DD-RSH-CAM predicts that IrCuGeS4 (space group Imma, No. 74) has a calculated energy gap of 1.45 eV.
r²SCAN predicts that Ag5Pd (space group Cmmm, No. 65) (biaxially strained by +0.8% in the (100) plane) has a DOS within ~0.2 eV of EF of 0.247 states/eV per atom, an elastic strain energy of 0.601 meV atom⁻¹ and an avg. in-plane stress (+ = tension) of 0.757 GPa.